{"compound": "Fe₃NbO₁₄Si₂Sr₃", "space_group": "P321, No. 150", "system": "uud state", "method": "DFT-PBEsol", "remark": "doubtful", "calculated bandgap [eV]": 1.01}
{"compound": "AuCa₂Ge₂", "space_group": "C2/m, No. 12", "method": "DFT (LDA)", "D(E) averaged from about 0.2 eV below to about 0.2 eV above E_F [states/eV per atom]": 0.299}
{"compound": "Fe₂MnNi₂Pd", "space_group": "P4mm, No. 99", "method": "DFT-PBEsol", "remark": "without LO-TO splitting", "highest phonon wavenumber at q = 0 (without LO–TO splitting) [cm⁻¹]": 284}
{"compound": "SnGe4Se5", "space_group": "Immm", "system": "+2% uniaxial strain along [001]", "method": "PET-OMat-S (machine-learned potential)", "volume per atom [A^3/atom]": 24.0}